DFT results

r2SCAN meta-GGA gives polar orthorhombic (Pca21) Hf0.5Zr0.5O2 with Sn on 6.25% of the cation sites ((111) film at 0% biaxial strain, one quasi-random Hf15Zr15Sn2O64 cell, uniform polarization reversal with oxygen crossing the cation planes, through Pbcm) (remark: the same calculation in r2SCAN+rVV10 missed its lab check; real films switch at far lower fields) an intrinsic coercive field from max. dE/dP along the path, forward switching of 15.8 MV/cm and an intrinsic coercive field for backward switching, from the steepest slope of the energy path of 16.3 MV/cm.
r2SCAN+rVV10 predicts that a gain peak (mostly the O-H stretch of OH bonded to Si; the lower in wavenumber of 2 such) in the infrared difference spectrum (after less before, reacting groups only, field normal to the surface, 20 cm-1 line width) of the step O-SiMe3* + Al2Me6 → O-Al2Me5* + SiMe4 (earlier: SiMe3(NMe2) binds at O-H and loses NMe2 as HNMe2) on low-cristobalite SiO2(101) (single-silanol coverage: 4.9 nm⁻²) (1.6 nm² cell) (remark: such values missed their lab check in r2SCAN+rVV10; the product may have lower forms) has a harmonic wavenumber of 3794 cm⁻¹.
DD-RSH-CAM + a hydrogenic model with r2SCAN's band mass gives As on Se's site in rock-salt PbSe in Fm-3m (remark: spin-orbit coupling matters here, and is left out; this method missed its lab check) an acceptor level (-/0) above Ev of 0.00 eV and an acceptor level (-/0) below Ec of 0.54 eV.
ωB97M-V//ωB97X-D3(BJ) gives the reactant-side complex (gas-phase ligand exchange, RhF6 + Zn(C2H5)2 → Rh(C2H5)F5 + Zn(C2H5)F) (quartet) (remark: not checked against measurements) a 298 K enthalpy referenced to the isolated reactants of -436.2 kJ/mol.
r2SCAN on r2SCAN+rVV10 geometries predicts that a C atom (in C8H13Pt; bonded to 3 H and Pt; one of 2 alike) of the adsorbed product of the step Pt(MeCp)Me3 → Pt(MeCp)Me2* + Me* on bare Cu(111) slab (coverage 1.14 per nm²) (remark: the product may have lower forms) has a ground-state partial charge on C from Bader analysis of -0.14 e, an atoms-in-molecules (AIM) charge on C with the core vacancy present and its charge counted of -1.07 e, an extra electrons in the adsorbate's Bader volumes with the core hole relative to the ground state (overestimate of charge transfer) of 0.61 and a spread of the C 1s initial-state shifts across like atoms (highest minus lowest) of 0.09 eV.
RPBE on r2SCAN geometries predicts that substitutional Zn on the W site (Zn_W) in W2C in #162 (rich limits set by the pure elements or spontaneous vacancies, ignoring other compounds) (remark: not checked against measurements) has a solution energy of Zn under W-rich conditions, relative to bulk Zn of 1.25 eV and a solution energy of Zn under C-rich conditions, relative to bulk Zn of 1.20 eV.
transition-state theory on RPBE//r2SCAN+rVV10 predicts that the reaction AlCH3(g) + H* → AlH(CH3)* (insertion in a surface bond) at a surface Ga atom on H-precovered GaN(0001) (H on three top atoms in four, 1.05 nm² cell) (remark: not checked against measurements; a higher saddle may lie on the way; a lower path may exist) has a log10 r (r in s⁻¹ per free site), from the gas phase at 1 Torr and 900 °C of -2.2, a log10 r (r in s⁻¹ per free site), from the gas phase at 1 Torr and 1100 °C of -1.5, a log10 k_ads→TS (k in s⁻¹) at 700 °C of -2.5, a log10 k_ads→TS (k in s⁻¹) at 900 °C of 0.2 and a log10 k_ads→TS (k in s⁻¹) at 1100 °C of 2.1.
r2SCAN ΔSCF gives an O atom (neighbours Ga at 1.79 Å (which has 4 O), Zn at 1.90 Å (4 O), Zn at 1.90 Å (4 O); 3.62 Å from the defect) at an O vacancy holding one H (charge -1; as H on metal; the missing O was bonded to 1 In, 1 Ga and 1 Zn; nearest metals Ga at 1.8 Å, Zn at 2.5 Å, In at 2.6 Å, Zn at 3.0 Å and In at 3.5 Å) in amorphous In-Ga-Zn oxide (In:Ga:Zn = 4:2:3) (remark: not checked against measurements; a learned potential made the glass; it may ionize in a larger cell; metals trap two of the electrons, and in HSE06 such forms are almost never as stable as charge +1; without the cell's charged background, about 0.2 eV higher per unit of positive charge) a core-electron binding energy shift ΔCEBE of O 1s from the O mean in the defect-free film of -0.45 eV.
r2SCAN molecular dynamics gives one impact of a neutral 25 eV Ne atom on restructured amorphous Si3N4 with fluorine and NH (incident along the normal, aimed at a point 0.1 Å from the highest Si atom, on a line that passes 0.69 Å from F 0.6 Å above the top and 0.10 Å from Si 0.8 Å below the top, slab at 0 K, depths below the host's highest atom, negative above it) (remark: one trajectory, not a mean; a learned potential made the glass) a kinetic energy of the substrate at t = 249.1 fs of 7.26 eV.
HSE06 hybrid DFT predicts that the complex formed by substitutional N on the O site and substitutional P on the Si site (N_O–P_Si) in hafnon (HfSiO4) (charge -1, spin 1/2, about C1 symmetry, nucleus: O with 1 Si at 1.61 Å and 2 Hf at 2.18 to 2.19 Å, 2.19 Å from the atom with the most spin, the lower in isotropic coupling's size of 2 such) (remark: this charge is never the stable one) has a ¹⁷O Fermi contact term of 7.80 MHz, an anisotropic ¹⁷O hyperfine coupling constant b (A∥ = a + 2b) of -1.63 MHz, a Voronoi spin population of the atom of 0.046 electrons, a s-orbital spin population in the atom's PAW sphere of -0.001 electrons and a spin-up minus spin-down p occupation in the atom's PAW sphere of -0.001 electrons.
r2SCAN+rVV10 gives the band of the umbrella of CH3 bonded to Si (3 modes per cell) at the reacting site after the step S-H* + SiMe3(NMe2) → S-SiMe3* + HNMe2 on H2S-covered zinc-blende ZnS(110) (one molecule per topmost Zn, degree of dissociation into SH and H equal to 1/3) (1.2 nm² cell) (remark: the product may have lower forms) an intensity-weighted band center in the harmonic approximation of 1263 cm⁻¹ and a harmonic wavenumber after deuteration (H → D) of 1005 cm⁻¹.
r2SCAN meta-GGA gives a single As vacancy near where Al2O3 meets the In-terminated (001) face of InAs (2.0 Å into the InAs from interface 1, the upper cation-terminated (001) face of InAs against Al2O3) (remark: one site in one model; one charge is only metastable; a nearby site is lower; a lower state of another sort isn't counted; includes a wider rearrangement of the stack; the defect moves or rebonds away from this site; the same calculation in HSE06 missed its lab check) a +2/+1 CTL relative to the InAs VBM of -0.12 eV, a +1/0 CTL relative to the InAs VBM of 0.86 eV and a +1/-1 CTL relative to the InAs VBM of 0.80 eV.